Computed values

[r²SCAN] zinc telluride (ZnTe) (F-43m, #216), antiphase boundary on (110), after sliding sideways from the ideal structure, repeated every 30 Å (remark: not checked against measurements): computed BGN = 1.038 eV, valence-band offset relative to the perfect crystal (positive when the edge is higher) = 0.540 eV, conduction band offset relative to the perfect crystal (positive upward) = -0.498 eV
[TASK on r2SCAN geometries] gallium monoarsenide (GaAs) (F-43m, #216), antiphase boundary on (110), after sliding sideways from the ideal structure, under 3% compressive strain along the plane's normal, counting the work against that constant stress, repeated every 29 Å (remark: not checked against measurements): computed BGN = 0.406 eV, valence-band offset relative to the perfect crystal (positive when the edge is higher) = 0.303 eV, conduction band offset relative to the perfect crystal (positive upward) = -0.103 eV
[HSE06 on r2SCAN geometries] carborundum (SiC) (F-43m, #216), coherent twin boundary on (111), a rotation twin, under 2% tensile biaxial strain in the plane, repeated every 35 Å (remark: not checked against measurements; a shift away from the gap comes only from the repetition; not converged with the faults' spacing): computed BGN = -0.061 eV, valence-band offset relative to the perfect crystal (positive when the edge is higher) = 0.003 eV, conduction band offset relative to the perfect crystal (positive upward) = 0.063 eV
[HSE06 on r2SCAN geometries] GaP (F-43m), coherent twin boundary on (111), a rotation twin, under 2% tensile biaxial strain in the plane, repeated every 34 Å (remark: not checked against measurements; a shift away from the gap comes only from the repetition): computed BGN = 0.056 eV, valence-band offset relative to the perfect crystal (positive when the edge is higher) = -0.005 eV, conduction band offset relative to the perfect crystal (positive upward) = -0.062 eV